Relaxed structures from a DFT study of Re on Zn's site in MgZn7Se8 (F-43m)

They can include metastable forms and reference structures, such as a clean host or a free molecule. Learned potentials proposed many of the starting structures, and made any amorphous part.

A periodic cell (Mg4ReSe32Zn27, net moment 3 μB), relaxed in HSE06:
64
Lattice="0 11.4043 0 -11.4043 0 0 0 0 11.4043" pbc="T T T"
Zn -8.533 2.87 0.029
Zn -2.871 8.533 0.019
Se -4.276 1.439 1.412
Se -9.943 1.461 1.449
Se -1.433 4.274 1.411
Se -9.965 7.128 1.412
Se -1.454 9.95 1.432
Se -7.13 9.971 1.411
Se -7.135 4.269 1.488
Se -4.258 7.146 1.488
Zn -8.545 0.001 2.835
Zn -2.843 0.011 2.823
Zn -11.403 2.859 2.835
Zn -11.393 8.56 2.823
Zn -5.673 2.857 2.879
Zn -8.547 5.731 2.879
Zn -2.835 5.692 2.873
Zn -5.712 8.569 2.873
Se -7.152 1.45 4.236
Se -9.954 4.251 4.236
Se -1.427 7.166 4.228
Se -4.238 9.977 4.229
Se -1.404 1.41 4.254
Se -4.19 4.23 4.335
Se -7.174 7.214 4.334
Se -9.993 10 4.254
Zn -2.799 8.604 5.648
Mg -5.7 0.002 5.696
Zn -8.614 2.79 5.669
Zn -2.786 2.78 5.746
Mg -11.402 5.703 5.696
Re -5.731 5.674 5.678
Zn -8.624 8.618 5.746
Zn -0.006 11.398 5.702
Se -4.248 7.155 7.013
Se -9.997 1.406 7.142
Se -7.197 4.207 7.105
Se -1.417 9.987 7.136
Se -4.245 1.435 7.166
Se -1.431 4.242 7.159
Se -9.969 7.159 7.166
Se -7.161 9.972 7.158
Zn -5.72 2.833 8.536
Zn -8.571 5.684 8.536
Zn -2.866 5.707 8.5
Zn -5.696 8.537 8.499
Zn -8.555 0.004 8.57
Zn -11.399 2.848 8.571
Zn -0.018 8.544 8.571
Zn -2.86 11.386 8.571
Se -1.46 1.452 9.948
Se -4.26 4.259 9.913
Se -7.145 7.143 9.913
Se -9.952 9.943 9.948
Se -7.132 1.432 9.991
Se -9.972 4.271 9.991
Se -1.452 7.116 9.973
Se -4.288 9.952 9.973
Mg -11.397 0.006 11.397
Zn -2.866 2.863 11.377
Mg -5.697 5.707 11.4
Zn -0.008 5.7 11.4
Zn -8.54 8.538 11.377
Zn -5.704 11.396 11.4

A periodic cell (Mg4ReSe32Zn27, net moment 5 μB), relaxed in HSE06 with forces of up to 0.13 eV/Å left:
64
Lattice="0 11.4043 0 -11.4043 0 0 0 0 11.4043" pbc="T T T"
Zn -8.542 2.862 0.014
Zn -2.861 8.543 0.008
Se -4.274 1.42 1.405
Se -1.42 4.272 1.407
Se -9.984 7.13 1.405
Se -1.454 9.949 1.444
Se -7.132 9.984 1.407
Se -9.942 1.462 1.455
Se -7.147 4.256 1.463
Se -4.249 7.155 1.468
Zn -2.849 0.003 2.834
Zn -5.698 2.834 2.835
Zn -0.003 2.854 2.842
Zn -8.57 5.705 2.835
Zn -2.83 5.7 2.836
Zn -11.401 8.554 2.834
Zn -5.703 8.574 2.836
Zn -8.55 11.401 2.842
Se -7.157 1.455 4.236
Se -9.949 4.247 4.236
Se -4.201 4.208 4.222
Se -7.196 7.203 4.221
Se -1.45 7.162 4.235
Se -4.242 9.954 4.235
Se -1.412 1.413 4.264
Se -9.991 9.992 4.264
Mg -5.698 0.003 5.695
Zn -8.588 2.816 5.687
Zn -2.816 2.814 5.718
Mg -11.401 5.706 5.695
Re -5.725 5.679 5.684
Zn -8.59 8.588 5.718
Zn -2.823 8.581 5.682
Zn -0.003 11.4 5.702
Se -9.991 1.413 7.133
Se -1.416 9.988 7.131
Se -4.244 1.451 7.162
Se -7.198 4.206 7.179
Se -1.448 4.249 7.156
Se -9.952 7.159 7.162
Se -4.214 7.189 7.161
Se -7.155 9.955 7.156
Zn -8.553 0 8.56
Zn -5.706 2.827 8.567
Zn 0.001 2.85 8.56
Zn -8.577 5.698 8.568
Zn -2.839 5.7 8.553
Zn -0.012 8.546 8.562
Zn -5.704 8.564 8.553
Zn -2.858 11.392 8.562
Se -1.461 1.456 9.942
Se -4.248 4.25 9.93
Se -7.154 7.156 9.93
Se -9.948 9.943 9.942
Se -7.133 1.42 9.99
Se -9.983 4.271 9.99
Se -1.426 7.125 9.987
Se -4.279 9.977 9.987
Mg -11.398 0.006 11.397
Zn -2.86 2.856 11.389
Mg -5.696 5.707 11.396
Zn -0.004 5.699 11.4
Zn -8.548 8.544 11.389
Zn -5.705 11.4 11.4

A periodic cell (Mg4ReSe32Zn27, charge +2, net moment 3 μB), relaxed in HSE06:
64
Lattice="0 11.4043 0 -11.4043 0 0 0 0 11.4043" pbc="T T T"
Zn -8.568 2.835 0.004
Zn -0.011 5.697 0.002
Zn -5.706 11.392 0.002
Se -4.279 1.437 1.429
Se -7.152 4.251 1.434
Se -1.432 4.268 1.422
Se -9.966 7.124 1.429
Se -4.237 7.166 1.422
Se -7.135 9.971 1.422
Se -1.449 9.955 1.441
Se -9.952 1.452 1.461
Zn -2.839 0.006 2.828
Zn -5.775 2.804 2.804
Zn -0.006 2.845 2.841
Zn -8.6 5.628 2.803
Zn -2.792 5.777 2.779
Zn -11.398 8.564 2.828
Zn -5.626 8.612 2.779
Zn -8.559 11.398 2.84
Se -7.161 1.446 4.248
Se -9.957 4.242 4.248
Se -1.434 7.163 4.228
Se -4.24 9.969 4.229
Se -1.439 1.439 4.268
Se -4.301 4.374 4.288
Se -7.028 7.103 4.287
Se -9.964 9.965 4.268
Zn -8.636 2.767 5.648
Zn -2.797 8.606 5.616
Mg -5.695 0 5.686
Re -5.755 5.649 5.74
Mg 0.001 5.708 5.686
Zn -0.012 11.392 5.693
Zn -2.813 2.806 5.765
Zn -8.597 8.591 5.764
Se -4.307 7.097 7.025
Se -9.996 1.407 7.136
Se -1.443 4.252 7.143
Se -7.151 9.96 7.143
Se -1.435 9.968 7.121
Se -4.256 1.447 7.152
Se -7.163 4.238 7.164
Se -9.955 7.146 7.151
Zn -0.006 8.553 8.547
Zn -2.85 11.396 8.547
Zn -5.655 2.765 8.631
Zn -0.013 2.834 8.559
Zn -2.813 5.627 8.593
Zn -8.638 5.748 8.63
Zn -5.776 8.591 8.593
Zn -8.569 11.39 8.559
Se -1.47 1.45 9.942
Se -9.953 9.932 9.942
Se -7.148 1.407 9.987
Se -4.257 4.241 9.951
Se -9.996 4.256 9.987
Se -7.162 7.146 9.95
Se -1.437 7.125 9.955
Se -4.278 9.966 9.956
Mg -11.398 0.005 11.389
Zn -2.85 2.841 11.402
Mg -5.696 5.707 11.396
Zn -8.562 8.552 11.401
Zn -2.836 8.567 11.387

A periodic cell (Mg4ReSe32Zn27, charge +2, net moment 1 μB), relaxed in HSE06:
64
Lattice="0 11.4043 0 -11.4043 0 0 0 0 11.4043" pbc="T T T"
Zn -2.848 2.833 0.001
Zn -8.57 8.555 0.001
Se -4.281 1.428 1.428
Se -7.159 4.244 1.434
Se -1.437 4.269 1.426
Se -9.976 7.122 1.428
Se -4.246 7.157 1.438
Se -1.455 9.948 1.446
Se -7.134 9.966 1.426
Se -9.95 1.453 1.453
Zn -5.774 2.798 2.799
Zn -0.009 2.838 2.837
Zn -8.605 5.629 2.799
Zn -2.808 5.757 2.798
Zn -5.646 8.595 2.798
Zn -0.005 8.556 2.833
Zn -8.566 11.394 2.837
Zn -2.847 11.398 2.833
Se -7.164 1.439 4.242
Se -9.965 4.239 4.242
Se -1.449 7.155 4.238
Se -4.248 9.954 4.238
Se -1.437 1.428 4.266
Se -4.327 4.32 4.301
Se -7.083 7.076 4.301
Se -9.975 9.966 4.266
Zn -8.619 2.784 5.627
Zn -2.802 8.601 5.629
Re -5.693 5.71 5.683
Mg -0.002 5.703 5.69
Mg -5.7 11.402 5.69
Zn -0.007 11.396 5.697
Zn -2.796 2.785 5.776
Zn -8.618 8.607 5.775
Se -9.976 1.427 7.128
Se -1.443 4.246 7.147
Se -7.068 4.335 7.079
Se -4.332 7.071 7.102
Se -7.158 9.961 7.147
Se -1.439 9.964 7.126
Se -4.251 1.438 7.154
Se -9.966 7.152 7.154
Zn -5.645 2.797 8.596
Zn -0.004 2.838 8.558
Zn -2.806 5.626 8.599
Zn -8.606 5.758 8.596
Zn -5.777 8.598 8.598
Zn -0.01 8.553 8.56
Zn -8.565 11.399 8.558
Zn -2.851 11.393 8.56
Se -1.463 1.452 9.939
Se -9.951 9.941 9.939
Se -7.135 1.429 9.964
Se -4.249 4.237 9.957
Se -9.974 4.268 9.964
Se -1.437 7.123 9.967
Se -7.166 7.154 9.957
Se -4.28 9.967 9.967
Mg -11.402 0.001 11.393
Zn -8.567 2.836 11.397
Mg -5.701 5.702 11.396
Zn -0.005 5.694 11.4
Zn -2.844 8.559 11.399
Zn -5.709 11.399 11.4

A periodic cell (Mg4ReSe32Zn27, charge +5), relaxed in DD-RSH-CAM with forces of up to 0.24 eV/Å left:
64
Lattice="0 11.4043 0 -11.4043 0 0 0 0 11.4043" pbc="T T T"
Zn -8.572 2.832 0.01
Zn -2.834 2.833 0.003
Zn -0.015 5.702 0.009
Zn -8.571 8.57 0.003
Zn -5.701 11.389 0.01
Se -4.26 1.422 1.417
Se -7.135 4.268 1.422
Se -1.432 4.262 1.428
Se -9.982 7.143 1.416
Se -4.249 7.155 1.413
Se -7.142 9.971 1.428
Se -1.441 9.963 1.436
Se -9.949 1.455 1.459
Zn -5.871 2.674 2.669
Zn -8.732 5.531 2.667
Zn -2.687 5.873 2.683
Zn -5.531 8.716 2.683
Zn -2.823 0 2.818
Zn -0.009 2.832 2.829
Zn 0 8.581 2.818
Zn -8.571 11.396 2.829
Se -1.417 7.156 4.243
Se -4.248 9.986 4.244
Se -7.143 1.426 4.255
Se -1.422 1.423 4.255
Se -9.978 4.261 4.255
Se -9.98 9.982 4.255
Se -4.381 4.39 4.378
Se -7.015 7.024 4.376
Zn -8.785 2.618 5.494
Zn -2.69 8.713 5.528
Re -5.677 5.729 5.672
Mg -0.005 5.712 5.686
Mg -5.692 11.4 5.686
Zn -0.015 11.388 5.695
Zn -2.672 2.673 5.868
Zn -8.731 8.731 5.868
Se -6.962 4.44 6.96
Se -4.379 7.024 7.011
Se -4.259 1.424 7.138
Se -1.426 4.266 7.132
Se -9.98 7.143 7.138
Se -7.136 9.978 7.131
Se -1.433 9.971 7.136
Se -9.997 1.407 7.151
Zn -0.014 2.831 8.568
Zn -0.009 8.57 8.567
Zn -8.573 11.389 8.567
Zn -2.833 11.395 8.567
Zn -2.675 5.533 8.723
Zn -5.87 8.729 8.723
Zn -5.498 2.617 8.781
Zn -8.785 5.904 8.779
Se -1.464 1.455 9.944
Se -9.95 9.941 9.945
Se -7.157 1.407 9.992
Se -9.996 4.247 9.992
Se -4.26 4.261 9.973
Se -7.142 7.144 9.974
Se -1.423 7.143 9.976
Se -4.261 9.982 9.977
Mg -11.394 0.01 11.39
Mg -5.691 5.712 11.402
Zn -2.824 8.58 11.4

A periodic cell (Mg4ReSe32Zn27, charge +4, net moment 1 μB), relaxed in DD-RSH-CAM with forces of up to 0.23 eV/Å left:
64
Lattice="0 11.4043 0 -11.4043 0 0 0 0 11.4043" pbc="T T T"
Zn -2.843 2.829 0
Zn -0.01 5.697 -0.001
Zn -8.57 8.564 0
Se -4.277 1.429 1.423
Se -7.146 4.258 1.428
Se -1.438 4.264 1.423
Se -9.976 7.131 1.42
Se -4.255 7.146 1.428
Se -7.134 9.965 1.424
Se -1.449 9.956 1.437
Se -9.953 1.449 1.45
Zn -5.829 2.735 2.738
Zn -8.683 5.565 2.726
Zn -2.735 5.824 2.735
Zn -5.579 8.661 2.74
Zn -0.014 2.831 2.824
Zn -0.002 8.568 2.817
Zn -8.568 11.39 2.822
Zn -2.839 11.401 2.817
Se -1.426 7.154 4.242
Se -4.25 9.975 4.245
Se -7.152 1.42 4.251
Se -1.431 1.421 4.253
Se -9.987 4.25 4.25
Se -4.389 4.371 4.34
Se -7.01 7.022 4.34
Se -9.98 9.973 4.253
Zn -8.751 2.654 5.525
Zn -2.725 8.677 5.56
Re -5.682 5.718 5.689
Mg -0.008 5.706 5.688
Mg -5.697 11.396 5.688
Zn -0.018 11.385 5.694
Zn -2.706 2.701 5.844
Zn -8.707 8.698 5.847
Se -6.976 4.411 7.028
Se -9.997 1.406 7.149
Se -4.255 1.418 7.14
Se -1.426 4.256 7.137
Se -4.381 7.031 7.072
Se -9.989 7.146 7.142
Se -7.147 9.975 7.136
Se -1.438 9.966 7.14
Zn -0.014 2.834 8.569
Zn -0.014 8.559 8.572
Zn -8.568 11.392 8.57
Zn -2.846 11.389 8.572
Zn -5.562 2.708 8.678
Zn -2.733 5.574 8.661
Zn -8.71 5.845 8.691
Zn -5.825 8.661 8.653
Se -1.465 1.448 9.945
Se -9.954 9.941 9.945
Se -7.142 1.425 9.97
Se -9.982 4.256 9.975
Se -4.259 4.257 9.963
Se -7.147 7.142 9.962
Se -1.437 7.131 9.974
Se -4.277 9.966 9.972
Mg -11.401 0.003 11.39
Zn -8.572 2.827 11.401
Mg -5.698 5.705 11.4
Zn -2.838 8.569 11.403
Zn -5.707 11.397 11.401

A periodic cell (Mg4ReSe32Zn27, charge +3, net moment 2 μB), relaxed in DD-RSH-CAM:
64
Lattice="0 11.4043 0 -11.4043 0 0 0 0 11.4043" pbc="T T T"
Zn -2.84 2.834 0.002
Zn -8.569 8.564 0.002
Se -4.271 1.431 1.429
Se -9.952 1.452 1.45
Se -7.143 4.261 1.421
Se -1.433 4.268 1.428
Se -9.974 7.133 1.428
Se -4.254 7.15 1.43
Se -7.135 9.97 1.429
Se -1.444 9.96 1.44
Zn -5.808 2.765 2.761
Zn -0.006 2.837 2.836
Zn -8.641 5.595 2.759
Zn -2.77 5.796 2.765
Zn -5.609 8.632 2.768
Zn -0.003 8.565 2.833
Zn -8.567 11.398 2.836
Zn -2.839 11.401 2.833
Se -1.434 7.149 4.249
Se -4.255 9.97 4.249
Se -7.149 1.428 4.251
Se -1.434 1.431 4.265
Se -9.975 4.255 4.252
Se -4.34 4.329 4.336
Se -7.075 7.063 4.335
Se -9.972 9.97 4.265
Zn -8.648 2.756 5.59
Zn -2.774 8.63 5.604
Mg -5.696 0.002 5.691
Mg -11.403 5.708 5.691
Re -5.688 5.716 5.683
Zn -0.003 11.4 5.699
Zn -2.764 2.763 5.805
Zn -8.64 8.639 5.805
Se -7.041 4.362 7.036
Se -9.972 1.431 7.132
Se -4.256 1.428 7.145
Se -1.425 4.261 7.139
Se -9.976 7.148 7.145
Se -4.34 7.064 7.07
Se -7.143 9.978 7.139
Se -1.435 9.969 7.129
Zn -5.594 2.755 8.644
Zn -0.001 2.837 8.56
Zn -2.765 5.595 8.635
Zn -8.647 5.809 8.642
Zn -5.808 8.638 8.635
Zn -0.007 8.565 8.563
Zn -8.566 11.403 8.56
Zn -2.84 11.397 8.563
Se -1.453 1.45 9.948
Se -9.953 9.951 9.948
Se -7.139 1.432 9.966
Se -9.971 4.265 9.966
Se -4.256 4.254 9.972
Se -7.15 7.148 9.971
Se -1.434 7.133 9.968
Se -4.271 9.97 9.968
Mg -11.397 0.007 11.395
Zn -8.565 2.839 11.401
Mg -5.696 5.708 11.398
Zn -0.002 5.697 11.4
Zn -2.838 8.567 11.403
Zn -5.706 11.401 11.402

A periodic cell (Mg4ReSe32Zn27, charge +2, net moment 1 μB), relaxed in DD-RSH-CAM with forces of up to 0.14 eV/Å left:
64
Lattice="0 11.4043 0 -11.4043 0 0 0 0 11.4043" pbc="T T T"
Zn -2.849 2.83 0.002
Zn -8.571 8.555 0
Se -9.957 1.449 1.446
Se -4.283 1.426 1.428
Se -7.152 4.255 1.426
Se -1.438 4.265 1.429
Se -9.977 7.124 1.429
Se -4.254 7.148 1.434
Se -7.137 9.967 1.425
Se -1.448 9.955 1.439
Zn -5.775 2.801 2.8
Zn -0.007 2.836 2.841
Zn -8.611 5.624 2.795
Zn -2.805 5.759 2.797
Zn -5.647 8.596 2.799
Zn -0.009 8.556 2.834
Zn -8.568 11.395 2.836
Zn -2.849 11.396 2.833
Se -7.158 1.431 4.249
Se -1.444 7.145 4.248
Se -4.255 9.961 4.248
Se -1.438 1.427 4.266
Se -9.97 4.249 4.252
Se -4.336 4.297 4.313
Se -7.076 7.089 4.307
Se -9.977 9.964 4.265
Zn -8.609 2.794 5.632
Zn -2.806 8.596 5.635
Mg -5.7 0.001 5.693
Re -5.692 5.71 5.685
Mg 0.001 5.703 5.692
Zn -0.006 11.397 5.696
Zn -2.798 2.792 5.771
Zn -8.61 8.6 5.766
Se -9.975 1.429 7.126
Se -4.255 1.431 7.148
Se -7.057 4.322 7.068
Se -1.435 4.256 7.139
Se -9.97 7.144 7.145
Se -4.335 7.086 7.094
Se -7.152 9.967 7.139
Se -1.437 9.966 7.127
Zn -5.641 2.804 8.593
Zn -0.005 2.835 8.554
Zn -2.8 5.622 8.602
Zn -8.61 5.762 8.599
Zn -5.777 8.594 8.596
Zn -0.008 8.554 8.557
Zn -8.567 11.399 8.556
Zn -2.849 11.391 8.562
Se -1.455 1.446 9.948
Se -9.958 9.947 9.947
Se -7.136 1.432 9.96
Se -4.255 4.248 9.966
Se -9.974 4.265 9.961
Se -7.16 7.144 9.964
Se -1.437 7.126 9.966
Se -4.282 9.966 9.967
Mg -11.401 0.002 11.394
Zn -8.565 2.836 11.396
Mg -5.701 5.704 11.397
Zn -0.006 5.691 11.399
Zn -2.846 8.559 11.4
Zn -5.714 11.401 11.398

A periodic cell (Mg4ReSe32Zn27, charge -1), relaxed in DD-RSH-CAM:
64
Lattice="0 11.4043 0 -11.4043 0 0 0 0 11.4043" pbc="T T T"
Zn -0.021 5.708 0.015
Zn -5.696 11.383 0.015
Se -4.278 1.449 1.423
Se -9.946 1.458 1.442
Se -7.139 4.265 1.438
Se -1.442 4.281 1.437
Se -9.955 7.126 1.423
Se -4.231 7.173 1.425
Se -7.122 9.962 1.437
Se -1.434 9.97 1.43
Zn -8.541 0.004 2.843
Zn -2.841 0.02 2.837
Zn -11.4 2.863 2.843
Zn -11.384 8.563 2.836
Zn -5.648 2.928 2.888
Zn -2.887 5.703 2.882
Zn -8.476 5.755 2.888
Zn -5.701 8.516 2.882
Se -7.126 1.457 4.22
Se -9.947 4.278 4.22
Se -1.43 7.171 4.227
Se -4.233 9.974 4.227
Se -1.428 1.449 4.274
Se -9.954 9.976 4.273
Se -4.365 4.422 4.359
Se -6.982 7.039 4.359
Zn -8.592 2.811 5.632
Zn -2.892 2.93 5.644
Zn -8.474 8.511 5.644
Mg -5.688 0.003 5.684
Mg -11.401 5.716 5.684
Zn -2.89 8.514 5.692
Zn -0.022 11.382 5.69
Re -5.949 5.454 5.943
Se -4.366 7.037 6.976
Se -10.001 1.403 7.11
Se -4.223 1.457 7.12
Se -1.442 4.265 7.135
Se -9.947 7.18 7.12
Se -7.138 9.961 7.135
Se -1.444 9.959 7.115
Se -7.334 4.07 7.332
Zn -8.539 0.003 8.534
Zn -2.846 0.002 8.534
Zn -11.4 2.864 8.534
Zn -2.894 5.756 8.471
Zn -5.648 8.51 8.47
Zn -11.401 8.558 8.535
Zn -5.633 2.811 8.589
Zn -8.593 5.771 8.589
Se -1.446 1.457 9.94
Se -4.223 4.278 9.944
Se -1.427 7.126 9.949
Se -7.126 7.18 9.943
Se -9.947 9.958 9.94
Se -4.278 9.976 9.949
Se -7.116 1.404 9.995
Se -10 4.288 9.995
Mg -11.39 0.014 11.386
Zn -8.539 2.865 11.397
Zn -2.845 2.861 11.395
Mg -5.688 5.715 11.397
Zn -8.542 8.558 11.395
Zn -2.84 8.564 11.379

A periodic cell (Mg4ReSe32Zn27, charge -1, net moment 4 μB), relaxed in DD-RSH-CAM with forces of up to 0.16 eV/Å left:
64
Lattice="0 11.4043 0 -11.4043 0 0 0 0 11.4043" pbc="T T T"
Zn -0.012 5.698 0.007
Zn -5.708 11.392 0.008
Se -4.273 1.412 1.412
Se -9.953 1.454 1.442
Se -7.142 4.262 1.433
Se -1.425 4.265 1.42
Se -9.983 7.126 1.416
Se -4.247 7.158 1.442
Se -7.141 9.982 1.422
Se -1.438 9.961 1.433
Zn -5.673 2.876 2.846
Zn -11.401 8.555 2.844
Zn -2.849 11.397 2.844
Zn -8.552 0.007 2.853
Zn 0.001 2.849 2.853
Zn -8.534 5.711 2.854
Zn -2.857 5.694 2.853
Zn -5.721 8.538 2.856
Se -7.146 1.462 4.239
Se -9.948 4.25 4.244
Se -4.248 4.268 4.244
Se -7.141 7.144 4.25
Se -1.447 7.158 4.243
Se -4.249 9.95 4.244
Se -1.417 1.412 4.268
Se -9.988 9.991 4.269
Mg -5.691 0.014 5.686
Zn -8.563 2.838 5.712
Zn -2.851 2.876 5.668
Mg -11.39 5.713 5.688
Zn -2.862 8.537 5.716
Zn -8.532 8.552 5.67
Zn -0.014 11.392 5.703
Re -5.76 5.62 5.752
Se -9.997 1.405 7.129
Se -4.244 1.462 7.141
Se -1.437 4.262 7.138
Se -4.256 7.143 7.135
Se -9.947 7.165 7.141
Se -7.142 9.967 7.138
Se -1.427 9.982 7.136
Se -7.214 4.208 7.209
Zn -2.858 0.007 8.547
Zn 0 2.858 8.542
Zn -2.859 5.711 8.528
Zn -0.001 8.547 8.547
Zn -5.674 8.551 8.527
Zn -8.549 11.399 8.545
Zn -5.717 2.838 8.558
Zn -8.571 5.709 8.566
Se -1.447 1.453 9.948
Se -4.248 4.25 9.943
Se -7.146 7.164 9.942
Se -9.955 9.952 9.95
Se -7.134 1.406 9.992
Se -9.995 4.276 9.991
Se -1.421 7.126 9.979
Se -4.274 9.991 9.983
Mg -11.394 0.01 11.39
Zn -2.857 2.849 11.399
Zn -8.547 2.858 11.4
Mg -5.693 5.712 11.386
Zn -8.552 8.547 11.4
Zn -2.849 8.556 11.397

A periodic cell (Mg4ReSe32Zn27, charge +1, net moment 2 μB), relaxed in DD-RSH-CAM with forces of up to 0.12 eV/Å left:
64
Lattice="0 11.4043 0 -11.4043 0 0 0 0 11.4043" pbc="T T T"
Zn -8.557 2.847 0.007
Zn -0.007 5.704 0.007
Zn -5.699 11.396 0.005
Se -4.28 1.448 1.434
Se -7.14 4.263 1.437
Se -1.434 4.276 1.427
Se -9.957 7.122 1.435
Se -4.248 7.162 1.419
Se -7.129 9.97 1.427
Se -1.441 9.963 1.438
Se -9.955 1.448 1.453
Zn -8.55 -0.001 2.848
Zn -2.84 0.013 2.836
Zn -5.737 2.848 2.84
Zn -11.402 2.856 2.848
Zn -8.539 5.682 2.848
Zn -2.826 5.755 2.811
Zn -11.393 8.562 2.836
Zn -5.652 8.582 2.815
Se -9.95 4.26 4.249
Se -1.43 7.156 4.239
Se -4.251 9.979 4.236
Se -1.436 1.446 4.274
Se -7.147 1.451 4.254
Se -4.301 4.384 4.298
Se -7.015 7.092 4.307
Se -9.956 9.964 4.275
Zn -2.824 8.587 5.638
Mg -5.695 0.007 5.691
Zn -8.612 2.795 5.67
Zn -2.851 2.859 5.716
Mg -11.397 5.708 5.69
Zn -8.536 8.55 5.713
Zn -0.006 11.395 5.69
Re -5.758 5.621 5.785
Se -4.295 7.106 7.015
Se -9.995 1.409 7.136
Se -4.257 1.456 7.139
Se -1.441 4.263 7.136
Se -9.949 7.15 7.139
Se -7.14 9.963 7.136
Se -1.432 9.972 7.119
Se -7.201 4.21 7.186
Zn -2.853 0.001 8.539
Zn -2.848 5.678 8.547
Zn -11.403 8.551 8.542
Zn -5.673 2.792 8.608
Zn -0.012 2.845 8.552
Zn -8.614 5.727 8.605
Zn -5.738 8.56 8.555
Zn -8.558 11.393 8.551
Se -1.461 1.449 9.95
Se -4.259 4.26 9.945
Se -7.147 7.142 9.948
Se -9.954 9.945 9.949
Se -7.141 1.411 9.989
Se -9.995 4.261 9.991
Se -1.435 7.123 9.956
Se -4.28 9.966 9.953
Mg -11.397 0.007 11.39
Zn -2.854 2.856 11.397
Mg -5.695 5.707 11.396
Zn -8.552 8.549 11.399
Zn -2.838 8.564 11.387

A periodic cell (Mg4ReSe32Zn27, charge +1), relaxed in DD-RSH-CAM with forces of up to 0.34 eV/Å left:
64
Lattice="0 11.4043 0 -11.4043 0 0 0 0 11.4043" pbc="T T T"
Zn -8.561 8.553 -0.001
Se -9.953 1.45 1.447
Se -4.278 1.43 1.43
Se -7.147 4.257 1.434
Se -1.431 4.271 1.427
Se -9.974 7.125 1.43
Se -4.252 7.153 1.437
Se -7.133 9.972 1.427
Se -1.444 9.959 1.44
Zn -5.741 2.829 2.826
Zn -0.003 2.843 2.846
Zn -8.572 5.665 2.827
Zn -2.828 5.734 2.821
Zn -5.669 8.578 2.821
Zn -0.002 8.558 2.841
Zn -8.561 11.399 2.846
Zn -2.845 11.402 2.84
Se -7.155 1.441 4.248
Se -9.961 4.25 4.248
Se -1.445 7.151 4.247
Se -4.253 9.961 4.246
Se -1.433 1.43 4.272
Se -4.301 4.307 4.298
Se -7.095 7.104 4.295
Se -9.973 9.969 4.274
Mg -5.697 0.004 5.692
Zn -8.58 2.824 5.667
Zn -2.83 2.829 5.734
Mg -11.399 5.707 5.691
Re -5.702 5.711 5.686
Zn -8.571 8.572 5.734
Zn -2.828 8.577 5.664
Zn -0.002 11.401 5.699
Se -9.974 1.43 7.127
Se -4.253 1.442 7.149
Se -7.104 4.297 7.101
Se -1.439 4.258 7.141
Se -4.3 7.101 7.093
Se -9.961 7.151 7.149
Se -7.147 9.965 7.142
Se -1.431 9.972 7.127
Zn -5.671 2.822 8.577
Zn -0.004 2.846 8.553
Zn -8.58 5.731 8.575
Zn -2.83 5.664 8.571
Zn -5.741 8.573 8.57
Zn -0.003 8.553 8.555
Zn -8.558 11.401 8.553
Zn -2.851 11.4 8.555
Se -1.452 1.45 9.949
Se -9.953 9.952 9.949
Se -7.132 1.429 9.97
Se -4.253 4.249 9.958
Se -9.974 4.271 9.969
Se -1.433 7.126 9.97
Se -7.155 7.15 9.958
Se -4.278 9.969 9.969
Mg -11.398 0.005 11.394
Zn -8.558 2.846 11.403
Zn -2.851 2.843 11.403
Mg -5.697 5.707 11.395
Zn -0.002 5.699 11.402
Zn -2.844 8.559 11.402
Zn -5.704 11.401 11.402

A periodic cell (Mg4ReSe32Zn27, charge -1, net moment 2 μB), relaxed in DD-RSH-CAM with forces of up to 0.12 eV/Å left:
64
Lattice="0 11.4043 0 -11.4043 0 0 0 0 11.4043" pbc="T T T"
Zn -8.53 2.873 0.02
Zn -2.868 8.535 0.003
Se -4.278 1.424 1.42
Se -9.947 1.457 1.447
Se -1.423 4.271 1.419
Se -9.98 7.127 1.417
Se -7.131 9.982 1.419
Se -1.447 9.957 1.429
Se -7.132 4.27 1.476
Se -4.258 7.146 1.46
Zn -2.847 0 2.844
Zn -11.402 8.558 2.842
Zn -8.543 0.012 2.857
Zn -11.394 2.86 2.857
Zn -5.646 2.883 2.887
Zn -2.852 5.685 2.87
Zn -8.525 5.755 2.883
Zn -5.719 8.551 2.868
Se -7.142 1.466 4.248
Se -9.94 4.26 4.248
Se -1.436 7.157 4.242
Se -4.247 9.965 4.242
Se -1.406 1.413 4.269
Se -4.212 4.276 4.31
Se -7.136 7.194 4.303
Se -9.992 9.999 4.267
Re -5.757 5.656 5.629
Mg -5.696 0.006 5.691
Zn -2.829 2.838 5.699
Zn -8.55 2.855 5.729
Mg -11.397 5.707 5.692
Zn -2.878 8.524 5.702
Zn -8.569 8.575 5.699
Zn -0.012 11.393 5.712
Se -4.33 7.069 7.017
Se -9.986 1.417 7.131
Se -7.143 4.263 7.148
Se -1.431 4.256 7.148
Se -7.146 9.969 7.148
Se -1.439 9.965 7.126
Se -4.25 1.445 7.152
Se -9.959 7.154 7.152
Zn -5.723 2.854 8.537
Zn -8.552 5.681 8.539
Zn -2.897 5.722 8.486
Zn -5.678 8.503 8.484
Zn 0.001 2.854 8.558
Zn -0.015 8.537 8.554
Zn -8.547 11.402 8.556
Zn -2.866 11.389 8.553
Se -4.251 4.256 9.941
Se -7.146 7.153 9.941
Se -9.961 9.948 9.949
Se -7.127 1.424 9.989
Se -1.456 1.443 9.951
Se -9.981 4.275 9.991
Se -1.449 7.109 9.965
Se -4.294 9.954 9.965
Mg -11.395 0.008 11.397
Zn -2.861 2.856 11.394
Mg -5.697 5.707 11.397
Zn -0.012 5.698 11.402
Zn -8.546 8.543 11.392
Zn -5.704 11.393 11.401
